Compound  Case  Functional  Remark  Result
gallium zinc oxide (amorphous, 5 Ga per 1 Zn)  O atom (bonded to 3 Ga; 3.14 Å from the defect) at interstitial H (charge -1; as a hydroxyl; nearest metals Ga at 2.3 Å, Ga at 2.6 Å, Ga at 2.7 Å, Zn at 3.0 Å and Ga at 3.2 Å)  LAK on r2SCAN geometries  such values missed their lab check; a learned potential made the glass; metals trap two of the electrons; includes a lasting rearrangement of the glass  ¹⁷O NMR quadrupolar coupling parameter C_Q 5.09 MHz
a-InGaZnO (In:Ga:Zn = 1:1:2)  O atom (bonded to 1 Ga and 2 Zn; 2.93 Å from the defect) at an O vacancy (charge 0; the missing O was bonded to 1 Ga and 2 Zn; nearest metals Zn at 1.6 Å, Ga at 1.6 Å, Zn at 2.1 Å, Zn at 3.3 Å and Ga at 3.3 Å)  HSE06 on r2SCAN geometries  such values missed their lab check; a learned potential made the glass; includes a lasting rearrangement of the glass  ¹⁷O NMR quadrupolar coupling parameter C_Q 3.97 MHz
Ga2O3 with an amorphous structure  O atom (bonded to 3 Ga; to 2 Ga without the defect; 2.92 Å from the defect) at an O vacancy (charge +2; the missing O was bonded to 3 Ga; nearest metals Ga at 1.8 Å, Ga at 2.5 Å, Ga at 2.5 Å, Ga at 2.5 Å and Ga at 3.1 Å)  HSE06 on r2SCAN geometries  such values missed their lab check; a learned potential made the glass; includes a lasting rearrangement of the glass  ¹⁷O NMR quadrupolar coupling parameter C_Q 5.69 MHz
indium zinc oxide (amorphous, 2 In per 1 Zn)  O atom (bonded to 3 In; 2.95 Å from the defect) at an O vacancy with one H 2.8 Å away (charge -1; as H on metal; the missing O was bonded to 3 In; the metals nearest to the vacant site are In at 1.4 Å, Zn at 2.0 Å, Zn at 2.4 Å, In at 2.5 Å and Zn at 3.2 Å)  HSE06 on r2SCAN geometries  such values missed their lab check; a learned potential made the glass; the structure isn't a minimum in HSE06; it may ionize in a larger cell; metals trap two of the electrons, and in HSE06 such forms are almost never as stable as charge +1  ¹⁷O NMR quadrupolar coupling parameter C_Q 5.09 MHz
amorphous In-Ga-Zn oxide (In:Ga:Zn = 1:2:1)  O atom (bonded to 1 In, 1 Ga and 1 Zn at 1.83 to 2.16 Å), defect-free, quenched sample 5  HSE06 on r2SCAN geometries  such values missed their lab check; a learned potential made the glass  ¹⁷O NMR quadrupolar coupling parameter C_Q 6.59 MHz
indium zinc oxide (amorphous, 1 In per 2 Zn)  O atom (bonded to 2 In and 2 Zn; 3.68 Å from the defect) at interstitial H (charge -1; as a hydroxyl; nearest metals Zn at 2.2 Å, Zn at 2.4 Å, Zn at 2.5 Å, Zn at 2.5 Å and Zn at 2.6 Å)  DFT-r2SCAN  such values missed their lab check; a learned potential made the glass; it may ionize in a larger cell; metals trap two of the electrons, and in HSE06 such forms are almost never as stable as charge +1; includes a lasting rearrangement of the glass  ¹⁷O NMR quadrupolar coupling parameter C_Q -1.88 MHz; quadrupolar asymmetry parameter η_Q 0.17
a-InGaZnO (In:Ga:Zn = 2:3:1)  O atom (bonded to 3 Ga at 1.85 to 1.95 Å), non-defective cell, melt-quench realization 8  DFT-r2SCAN  such values missed their lab check; a learned potential made the glass  ¹⁷O NMR quadrupolar coupling parameter C_Q 6.36 MHz; quadrupolar asymmetry parameter η_Q 0.27
amorphous In-Ga-Zn oxide (In:Ga:Zn = 1:4:1)  O atom (bonded to 3 Ga at 1.82 to 1.98 Å), defect-free, quenched sample 3  DFT-r2SCAN  such values missed their lab check; a learned potential made the glass  ¹⁷O NMR quadrupolar coupling parameter C_Q 5.00 MHz; quadrupolar asymmetry parameter η_Q 0.56